| crystal | case | theory | remark | result |
|---|---|---|---|---|
| Cl substituting for Si at the coincidence interface of Pnma NiSi(010) with two sheets of graphene | substituting on the most compressed Si site, one solute atom per 1.13 nm², matched at 4:21 surface cells, rotated by 12.6°, graphene strained by 2.4% and 1% | r2SCAN+rVV10 | not checked against measurements; an idealized interface, with no sites tried inside the graphene | segregation energy from a substitutional site in bulk NiSi (negative if bound) -0.03 eV |
| methylated a-SiO$_{2}$ (SiOCH model) with 2.8 Si-CH$_{3}$ and 1.4 OH per nm² | reaction O-H* + Ru(PhEt)(Et-chd) → O-Ru(PhEt)(Et-chd·H)* (Ru(PhEt)(Et-chd) = (1-ethyl-1,4-cyclohexadiene)(ethylbenzene)ruthenium) at a full inhibitor layer of butylphosphonic acid (bound by BuPO3H2 + OH* → PC4H10O3* + H2O; 0.7 per nm²), at a gas pressure of 10 Pa, in a 1.45 nm² simulation cell | transition-state theory on HSE06-D3(BJ)//r2SCAN+rVV10 | not checked against measurements; one patch of a glass that a learned potential made; the product can fall back, so it assumes a further step that takes 1 s; the slab may have a lower form; with estimated vibrations | log10 of the net rate per site in s⁻¹, ignoring competing reactions (150 °C) -19.3; log10 of the net rate per site in s⁻¹, ignoring competing reactions (250 °C) -18.7; log10 of the net rate per site in s⁻¹, ignoring competing reactions (350 °C) -18.3 |
| gas-phase dissociative ionization e⁻ + RuMe(CO)2 → Ru(CO)2 + CH3⁺ + 2 e⁻ | - | B2GP-PLYP-D3(BJ)//ωB97X-D3(BJ) | not checked against measurements | thermochemical threshold energy at 0 K 11.75 eV |
| gaseous MnH(CO)3⁺ | sextet, cation of: tricarbonylhydridomanganese | PBE0-D3(BJ)//ωB97X-D3(BJ) | a ground state's spin is unsure | electronic energy of the quartet relative to the sextet -0.04 eV |
| the gas-phase ligand exchange TaF5 + BCl3 → TaClF4 + BCl2F | - | ωB97X-D3(BJ) | - | transition-state entropy at 298 K and 1 bar (relative to the separated reactants, singlet path, step 2 of 2) -169.5 J/(mol K); zero-point contribution to the transition-state enthalpy (relative to the separated reactants, singlet path, step 2 of 2) 2.7 kJ/mol |
| non-crystalline Ga-Zn oxide of metal composition Ga:Zn = 1:1 | Ga atom (bonded to 4 O; 3.64 Å from the defect) at interstitial H (charge -1; as H on metal; nearest metals Zn at 1.7 Å, Zn at 1.8 Å, Ga at 2.5 Å, Zn at 3.1 Å and Ga at 3.3 Å) | DFT (r2SCAN) | such values missed their lab check; a learned potential made the glass; usually not the lowest form at this charge | quadrupole coupling C_Q of ⁷¹Ga -11.4 MHz; field-gradient asymmetry η 0.68 |
| gaseous Co(allyl)(CO)3⁺ | doublet, cation of: (allyl)tricarbonylcobalt | ωB97X-D3(BJ) | - | Hirshfeld charge on the Co atom 0.13 e; Hirshfeld charge on the allyl ligand 0.33 e; Hirshfeld charge on each carbonyl ligand 0.18 e; Hirshfeld spin population on the Co atom 1.07; Hirshfeld spin population on the allyl ligand -0.11; lowest Hirshfeld spin population on one carbonyl ligand 0.00 |
| fluorinated α-Al2O3(0001), with 10.2 F per nm² | reaction Al* + 3 F* + 3 Ga(NMe2)3(g) → Al vacancy + Al(NMe2)3(g) + 3 GaF(NMe2)2(g) at a top Al atom (originally bonded to 3 F and 3 O), in a rebuilt form of the surface, 1.37 nm² cell | HSE06-D3(BJ)//r2SCAN+rVV10 | r2SCAN+rVV10 missed its lab check on which materials etch; the starting site has a lower form; the surface has many rebuilt forms, and lower ones may exist | overall reaction energy per atom removed 5.47 eV |
| amorphous multicomponent oxide with In, Ga and Zn cations in a mole ratio of 10:1:1 | O atom (neighbours In at 2.15 Å (which has 6 O), In at 2.22 Å (6 O), In at 2.26 Å (6 O), In at 2.34 Å (5 O); 3.87 Å from the defect) at an O vacancy (charge +2; the missing O was bonded to 3 In and 1 Zn; nearest metals In at 2.5 Å, In at 2.5 Å, In at 2.6 Å, Zn at 2.7 Å and In at 3.3 Å) | HSE06 on r2SCAN geometries | such values missed their lab check; a learned potential made the glass | quadrupole coupling C_Q of ¹⁷O -1.41 MHz; field-gradient asymmetry η 0.77 |
| amorphous InGaZnO4 of low density (5.24 g/cm³) | In atom (bonded to 6 O at 2.05 to 2.56 Å), defect-free, quenched sample 5 | LAK on r2SCAN geometries | such values missed their lab check, which had only other elements; a learned potential made the glass | quadrupole coupling C_Q of ¹¹⁵In -250 MHz |
| gas-phase dissociation AuCl(CNMe) → AuCl + CNMe | CNMe: methyl isocyanide | ωB97M-V//ωB97X-D3(BJ) | not checked against measurements | bond dissociation energy at 0 K 2.68 eV |
| gas-phase reaction MoPhCl5 → MoCl5 + Ph | - | PBE0-D3(BJ) | not checked against measurements | bond dissociation enthalpy at 298 K 73.6 kJ/mol; reaction entropy at 298 K and 1 bar 175 J/(mol K) |
| Al$_{0.75}$Sc$_{0.25}$N (wurtzite), Y content 8.33% of cation sites | (0001) film, +3% biaxial strain, one Al$_{32}$Sc$_{12}$Y$_{4}$N$_{48}$ SQS | DFT-PBEsol | not checked against measurements | lattice constant a 3.388 Å; lattice constant c 4.800 Å |
| surface reaction NbCl$_{5}$(ads) + SiH$_{3}$(ads) → NbCl$_{4}$(ads) + SiH$_{3}$Cl(ads) on Si-terminated NbSi$_{2}$(10$\bar{1}$2) | - | harmonic transition-state theory on rev-vdW-DF2 | this method missed its lab check on barriers; only an estimate, as no saddle converged; further bonds break past the saddle | log10 of the forward rate constant in s⁻¹ (200 °C, per site at unit coverages) -2.7; log10 of the forward rate constant in s⁻¹ (300 °C, per site at unit coverages) 0.2; log10 of the forward rate constant in s⁻¹ (400 °C, per site at unit coverages) 2.2; log10 of the backward rate constant in s⁻¹ (300 °C, per site at unit coverages) -1.1 |
| elementary step Ti(CH$_{3}$)Cl$_{3}$* → TiCl$_{3}$* + CH$_{3}$* on Al-terminated γ-phase TiAl(110) | - | r2SCAN+rVV10//rev-vdW-DF2 | the same calculation in rev-vdW-DF2 missed its lab check; the slab's lower magnetic state isn't used | activation barrier from the adsorbed reactant 0.76 eV; energy of the transition state relative to the gas-phase reactant -1.74 eV |
| O-modified Cl:Si$_{0.5}$Ge$_{0.5}$(100)-(2×1) (1.6 O adsorbed per nm², initially one Cl per dimer atom) | removal of one surface atom as SiCl(g), 1.23 nm² slab cell | RPBE//r2SCAN+rVV10 | not checked against measurements; a rebuilt layer, which a real surface needn't reach; an upper bound; one random arrangement of the alloy | removal energy (at the easiest site found, with any ligands taken from the surface) 5.70 eV |